{"formula": "amorphous SiO2 with 4.1 OH per nm²", "case": "reaction O-H* + Ta(NMe2)5 → O-Ta(NMe2)4* + HNMe2 (Ta(NMe2)5 = pentakis(dimethylamido)tantalum) at a full inhibitor layer of acetic acid (bound by AcOH + OH* → C2H3O2* + H2O; 3.4 per nm²), less one molecule per cell,, 1.45 nm² cell, gas at 10 Pa", "xc": "transition-state theory on optB88-vdW//r2SCAN+rVV10", "remark": "not checked against measurements; from a constrained structure, not a true saddle; one patch of a glass that a learned potential made; the slab has a lower form; with estimated vibrations", "log10 of the net rate per site in s⁻¹ at 150 °C, for this reaction in the absence of competing ones": 3.8, "log10 of the net rate per site in s⁻¹ at 250 °C, for this reaction in the absence of competing ones": 2.4, "log10 of the net rate per site in s⁻¹ at 350 °C, for this reaction in the absence of competing ones": 1.4}
{"formula": "a-Al2O3 (7.2 OH/nm²)", "case": "reaction C2F3O2* + H* → CF3COOH at a full inhibitor layer of CF3COOH (bound by CF3COOH + OH* → C2O2F3* + H2O; 3.6 per nm²), 1.11 nm² surface unit cell", "xc": "transition-state theory on optB88-vdW//r2SCAN+rVV10", "remark": "r2SCAN+rVV10 missed its lab check on layers' densities and losses; one patch of a glass that a learned potential made; the loss may only thin the layer; the slab has a lower form", "log10 of the net rate per site in s⁻¹ at 150 °C, for this reaction in the absence of competing ones": 0.1, "log10 of the net rate per site in s⁻¹ at 250 °C, for this reaction in the absence of competing ones": 3.5, "log10 of the net rate per site in s⁻¹ at 350 °C, for this reaction in the absence of competing ones": 5.8, "log10 of the net rate per site in s⁻¹ at 450 °C, for this reaction in the absence of competing ones": 7.5}
{"formula": "bare (110) face of tungsten", "case": "reaction [C2H3O2]* + WCl5 → Cl* + [C2H3O2]WCl4* at a full inhibitor layer of acetic acid (bound by AcOH → C2H3O2* + ½ H2; 7.4 per nm²), less one molecule per cell,, lateral cell area 1.48 nm², under 10 Pa of gas", "xc": "transition-state theory on optB88-vdW//r2SCAN+rVV10", "remark": "not checked against measurements; a structure isn't fully relaxed; an upper limit; each molecule is taken to wait as the bound ion; from a constrained structure, not a true saddle; the adsorbed precursor is ionized, so this holds only at about one per cell; the final products' energy is unknown; the true top may be higher; with estimated vibrations", "log10 of the net rate per site in s⁻¹ at 250 °C, for this reaction in the absence of competing ones": -9.7, "log10 of the net rate per site in s⁻¹ at 400 °C, for this reaction in the absence of competing ones": -7.6, "log10 of the net rate per site in s⁻¹ at 550 °C, for this reaction in the absence of competing ones": -6.2}
{"formula": "bare TiN(100)", "case": "reaction Ru(EtCp)2 → C14H17Ru* + H* (by C-H scission, on the surface's metal atoms; Ru(EtCp)2 = bis(ethylcyclopentadienyl)ruthenium) at a full inhibitor layer of ethanol (bound by EtOH → C2H5O* + ½ H2; 6.7 per nm²), 1.78 nm² cell, gas at 10 Pa", "xc": "transition-state theory on r2SCAN+rVV10", "remark": "not checked against measurements; assumes that the H is carried off; no saddle was found; other bonds change too; the products lie above the transition state; with estimated vibrations", "log10 of the net rate per site in s⁻¹ at 150 °C, for this reaction in the absence of competing ones": -20.4, "log10 of the net rate per site in s⁻¹ at 250 °C, for this reaction in the absence of competing ones": -16.7, "log10 of the net rate per site in s⁻¹ at 350 °C, for this reaction in the absence of competing ones": -14.1}
{"formula": "bare (110) face of molybdenum", "case": "reaction [O]* + Mo(CO)6 → [O]Mo(CO)5* + CO at a full inhibitor layer of butanoic acid (bound by nPrCOOH → C4H7O* + O* + ½ H2; 3.9 per nm²), less one molecule per cell,, lateral cell area 1.54 nm², under 10 Pa of gas", "xc": "transition-state theory on optB88-vdW//r2SCAN+rVV10", "remark": "not checked against measurements; from a constrained structure, not a true saddle; other bonds change too; with estimated vibrations", "log10 of the net rate per site in s⁻¹ at 150 °C, for this reaction in the absence of competing ones": -4.7, "log10 of the net rate per site in s⁻¹ at 250 °C, for this reaction in the absence of competing ones": -4.5, "log10 of the net rate per site in s⁻¹ at 350 °C, for this reaction in the absence of competing ones": -4.4}
{"formula": "a-Si3N4 (NH2: 4.3 nm⁻², NH: 4.3 nm⁻²) after Mo(cht)(CO)3(g) → Mo(cht)(CO)2(ads) + CO(g)", "case": "reaction Mo(cht)(CO)2* + H2 → Mo(cht)(CO)(H2)* + CO, lateral cell area 1.16 nm², under 10 Pa of gas", "xc": "transition-state theory on rev-vdW-DF2//r2SCAN+rVV10", "remark": "not checked against measurements; its edge-sharing tetrahedra may be unusually reactive; one patch of a glass that a learned potential made; the slab has a lower form; with estimated vibrations", "log10 of the net rate per site in s⁻¹ at 150 °C, for this reaction in the absence of competing ones": -20.3, "log10 of the net rate per site in s⁻¹ at 250 °C, for this reaction in the absence of competing ones": -15.8, "log10 of the net rate per site in s⁻¹ at 350 °C, for this reaction in the absence of competing ones": -12.7, "log10 of the net rate per site in s⁻¹ at 450 °C, for this reaction in the absence of competing ones": -10.4}
{"formula": "a-HfO2 (6.7 OH/nm²)", "case": "reaction [C4H9S]* + Hf(NMe2)4 → NMe2* + [C4H9S]Hf(NMe2)3 (Hf(NMe2)4 = tetrakis(dimethylamido)hafnium) at a full inhibitor layer of butanethiol (bound by BuSH + OH* → C4H9S* + H2O; 3.3 per nm²), less one molecule per cell,, lateral cell area 1.19 nm², under 10 Pa of gas", "xc": "transition-state theory on rev-vdW-DF2//r2SCAN+rVV10", "remark": "not checked against measurements; from a constrained structure, not a true saddle; in the adsorbed product the ligand only bridges to the surface; one patch of a glass that a learned potential made; other bonds change too; the products lie above the transition state; the top may be a constrained point on the way into the layer; with estimated vibrations", "log10 of the net rate per site in s⁻¹ at 150 °C, for this reaction in the absence of competing ones": -2.7, "log10 of the net rate per site in s⁻¹ at 250 °C, for this reaction in the absence of competing ones": -2.8, "log10 of the net rate per site in s⁻¹ at 350 °C, for this reaction in the absence of competing ones": -2.9}
{"formula": "bare (111) face of copper", "case": "reaction Hf(OtBu)4 → Hf(OtBu)3* + OtBu* (Hf(OtBu)4 = tetrakis(tert-butoxo)hafnium) at a full inhibitor layer of pyridine (bound by pyridine → C5H4N* + ½ H2; 4.7 per nm²), less one molecule per cell,, lateral cell area 1.48 nm², under 10 Pa of gas", "xc": "transition-state theory on optB88-vdW//r2SCAN+rVV10", "remark": "not checked against measurements; a surface atom is drawn up, over an unknown barrier; from a constrained structure, not a true saddle; the final products' energy is unknown; with estimated vibrations", "log10 of the net rate per site in s⁻¹ at 150 °C, for this reaction in the absence of competing ones": -31.3, "log10 of the net rate per site in s⁻¹ at 250 °C, for this reaction in the absence of competing ones": -26.2, "log10 of the net rate per site in s⁻¹ at 350 °C, for this reaction in the absence of competing ones": -22.6}
{"formula": "bare (0001) face of ruthenium", "case": "reaction Ru(tmm)(CO)3 → C7H5O3Ru* + H* (by C-H scission; Ru(tmm)(CO)3 = tricarbonyl(trimethylenemethane)ruthenium) at a full inhibitor layer of thiophene (bound by thiophene → C4H4S*; 2.5 per nm²), lateral cell area 1.57 nm², under 10 Pa of gas", "xc": "transition-state theory on optB88-vdW//r2SCAN+rVV10", "remark": "not checked against measurements; assumes that the H is carried off; with estimated vibrations", "log10 of the net rate per site in s⁻¹ at 150 °C, for this reaction in the absence of competing ones": -5.5, "log10 of the net rate per site in s⁻¹ at 250 °C, for this reaction in the absence of competing ones": -4.7, "log10 of the net rate per site in s⁻¹ at 350 °C, for this reaction in the absence of competing ones": -4.1}
{"formula": "a-Ta2O5 (4.7 OH/nm²)", "case": "reaction [C4H9O3P]H* + Ru(EtCp)2 → [C4H9O3P]Ru(EtCp)* + EtCpH (Ru(EtCp)2 = bis(ethylcyclopentadienyl)ruthenium) at a full inhibitor layer of butylphosphonic acid (bound by BuPO3H2 + OH* → PC4H10O3* + H2O; 4.7 per nm²), less one molecule per cell,, lateral cell area 1.27 nm², under 10 Pa of gas", "xc": "transition-state theory on optB88-vdW//r2SCAN+rVV10", "remark": "not checked against measurements; from a constrained structure, not a true saddle; one patch of a glass that a learned potential made; the reference layer relaxed to a lower form; the separated products may be too high; the slab has a lower form; with estimated vibrations", "log10 of the net rate per site in s⁻¹ at 150 °C, for this reaction in the absence of competing ones": -14.5, "log10 of the net rate per site in s⁻¹ at 250 °C, for this reaction in the absence of competing ones": -11.0, "log10 of the net rate per site in s⁻¹ at 350 °C, for this reaction in the absence of competing ones": -8.6}
{"formula": "hydroxylated monoclinic ZrO2(-111), with 4.5 bridging OH per nm²", "case": "reaction O-H* + HfCp(NMe2)3 → O-Hf(C5H5)(NMe2)2* + HNMe2 (HfCp(NMe2)3 = (cyclopentadienyl)tris(dimethylamido)hafnium), 1.33 nm² cell, gas at 10 Pa", "xc": "transition-state theory on r2SCAN+rVV10", "remark": "this method missed its lab check on sticking probabilities; a lower, reacted state exists; includes a rearrangement of the surface", "log10 of the net rate per site in s⁻¹ at 150 °C, for this reaction in the absence of competing ones": 4.1, "log10 of the net rate per site in s⁻¹ at 250 °C, for this reaction in the absence of competing ones": 4.1, "log10 of the net rate per site in s⁻¹ at 350 °C, for this reaction in the absence of competing ones": 3.6, "log10 of the net rate per site in s⁻¹ at 450 °C, for this reaction in the absence of competing ones": 2.5}
{"formula": "OH-covered Cu2O(100) (5.6 bridging OH per nm²), a model for native Cu oxide", "case": "reaction HfCl4 → HfCl3* + Cl* at a full inhibitor layer of (dimethylamino)trimethylsilane (bound by SiMe3(NMe2) + H* → SiC3H9* + C2H7N; 2.8 per nm²), less one molecule per cell,, lateral cell area 1.43 nm², under 10 Pa of gas", "xc": "transition-state theory on r2SCAN+rVV10", "remark": "not checked against measurements; from a constrained structure, not a true saddle; the product can fall back, so it assumes a further step that takes 1 s; with estimated vibrations", "log10 of the net rate per site in s⁻¹ at 150 °C, for this reaction in the absence of competing ones": 3.0, "log10 of the net rate per site in s⁻¹ at 250 °C, for this reaction in the absence of competing ones": 2.8, "log10 of the net rate per site in s⁻¹ at 350 °C, for this reaction in the absence of competing ones": 2.3}
{"formula": "H-capped silicon (100)-(2×1) surface, one H on each atom of the dimers", "case": "reaction Mo(C6H6)2 → Mo(C6H6)* + C6H6, lateral cell area 1.18 nm², under 10 Pa of gas", "xc": "transition-state theory on HSE06-D3(BJ)//r2SCAN+rVV10", "remark": "r2SCAN+rVV10 missed its lab check on sticking probabilities; a lower path may exist; a structure isn't fully relaxed; other bonds change too; the saddle covers only part of the step", "log10 of the net rate per site in s⁻¹ at 150 °C, for this reaction in the absence of competing ones": -13.0, "log10 of the net rate per site in s⁻¹ at 250 °C, for this reaction in the absence of competing ones": -10.4, "log10 of the net rate per site in s⁻¹ at 350 °C, for this reaction in the absence of competing ones": -8.6, "log10 of the net rate per site in s⁻¹ at 450 °C, for this reaction in the absence of competing ones": -7.2}